Calculated properties

## AuMoV2 (P4/nmm, #129)
MACE-MPA-0 (machine-learned potential) results
lowest optical phonon at the zone centre (negative if imaginary): 55.72 cm⁻¹

## Cd3CoNi2 (P4/mmm, #123), lattice fixed to that of CoNi2Ga3
PBEsol results
lowest optical phonon at the zone centre (negative if imaginary): 139.1 cm⁻¹

## anti-CdI2-type OTi2, ε = +2% along [1-100], all other strain components zero
HISS results
lowest optical phonon at the zone centre (negative if imaginary): 187.0 cm⁻¹

## BrN3Na2 (P4/mbm, #127)
PET-OMat-S (machine-learned potential) results
lowest optical phonon at the zone centre (negative if imaginary): -50.78 cm⁻¹

## WSSe (R3m), +1% biaxial strain in the (0001) plane
GFN1-xTB (tight binding) results
remark: doubtful: it relaxed to a cell whose proportions differ from the given one's by over 8%
lowest optical phonon at the zone centre (negative if imaginary): 212.0 cm⁻¹

## Cd3Hg2Te7Zn2 (R3m, #160)
PBEsol results
lowest optical phonon at the zone centre (negative if imaginary): 14.98 cm⁻¹
mean lattice thermal conductivity at 300 K: 1.734 W/(m K)
lattice thermal conductivity across the c axis at 300 K: 1.861 W/(m K)
lattice thermal conductivity along the c axis at 300 K: 1.480 W/(m K)
mean lattice thermal conductivity at 300 K with a single isotope of each element: 1.751 W/(m K)

## ordered AlP0.25Sb0.75 (Amm2, #38)
r2SCAN results
lowest optical phonon at the zone centre (negative if imaginary): 55.65 cm⁻¹
mean lattice thermal conductivity at 300 K: 30.57 W/(m K)
mean lattice thermal conductivity at 300 K with a single isotope of each element: 31.28 W/(m K)

## ordered Mg0.25Zn0.75Te (P-4m2, #115)
r2SCAN results
lowest optical phonon at the zone centre (negative if imaginary): 44.12 cm⁻¹
mean electronic relative permittivity: 6.996
long-wavelength refractive index (mean over directions): 2.645

## Ba2CsO5Ta (Immm, #71)
MACE-MPA-0 (machine-learned potential) results
lowest optical phonon at the zone centre (negative if imaginary): -94.72 cm⁻¹

## Ca2GaSn (P4/mmm, #123)
PET-OMat-S (machine-learned potential) results
lowest optical phonon at the zone centre (negative if imaginary): 19.66 cm⁻¹

## ordered Hf0.5Zr0.5TaSi (I4mm, #107)
PBEsol results
lowest optical phonon at the zone centre (negative if imaginary): 108.9 cm⁻¹

## BiI2O2Y (P4mm, #99)
MACE-MPA-0+D3(BJ) (machine-learned potential) results
lowest optical phonon at the zone centre (negative if imaginary): 44.74 cm⁻¹